Simulation summary

crystal, space group, functional, volume [Å³ per atom]
HfAgRbTe₂S, P2₁/m, DFT-r2SCAN, 29.4
Ta₄Ag₃S₈, P6₃mc, DFT-r2SCAN, 19.3
CoLi₃N₂, Ibam, DFT-r2SCAN, 8.9
KNaC2, Pnma, DFT-r2SCAN, 19.0
ZnCu₃ZrSr₂K, P3m1, r2SCAN+rVV10, 29.9
RhLi₄H₄F, I4/m, r2SCAN+rVV10, 10.0
K₂N₂O₅, P-1, DFT-r2SCAN, 16.7
InBe₃₁BiTe₃₁, R3m, DFT-r2SCAN, 23.1